Calculations on YOs2 (Fd-3m) with PET-OMat-S (machine-learned potential) yield a bulk modulus of 205 GPa.
Calculations on V6CO2 (P-31m) with mBEEF yield a volume of 10.6 Å³ per atom.
With r2SCAN+rVV10, we obtain for GeMn4SiV2 (P4/mmm, #123) (P4/mmm-type order, 33% pairs of dissimilar atoms) a density of states within about 0.4 eV of the Fermi level of 0.920 states/eV per atom.
Calculations on PbTiO3 (Amm2) with HSE06 yield a theoretical band gap of 3.13 eV.
With PET-OMat-S (machine-learned potential), we obtain for Pt5Yb (Cm, #8) a volume of 17.4 Å³ per atom.
With sX-LDA, we obtain for Br4Cl2CsLiTe (C2, #5) (at a pressure of 4 GPa) a theoretical band gap of 2.74 eV.
Calculations on Ag4Al3 (I4mm, #107) with MACE-MPA-0 (machine-learned potential) yield a volume of 16.9 Å³ per atom.
With RPA@r2SCAN, we obtain for InMoN2 (R-3m) an energy of formation of 0.17 eV per atom.
With r²SCAN, we obtain for FePt3 (R-3m) (on the lattice of MoPt3) an elastic constant C12 of 136.1 GPa, an elastic constant C13 of 136.7 GPa, an elastic constant C33 of 264.4 GPa, an elastic constant C44 of 37.38 GPa, a largest spin moment on one atom of 3.335 μB and a Poisson's ratio (Hill average) of 0.355. In experiments on unstrained FePt3 (Pm-3m), the ordered moment is 3.3 μB (for Fe).
With HSE06, we obtain for Hg3MnSe4 (P-43m, #215) (opposite spins on successive (001) layers) a theoretical band gap of 0.69 eV.
With r²SCAN, we obtain for CPd3 (P6322, #182) a volume of 13.1 Å³ per atom.
With HSE12, we obtain for Ti2Si2MoC5 (P3m1) (P3m1 order with 12% unlike pairs) (remark: doubtful: it includes the strain energy of another functional's geometry) an energy relative to the P3m1 order with 25% unlike pairs of 19.19 meV/atom.